Calculated properties

LAK gives As5SY6 (#12) (+3% biaxial strain in the (001) plane) a density of states N(E) averaged over approximately EF ± 0.4 eV of 0.173 states/eV per atom.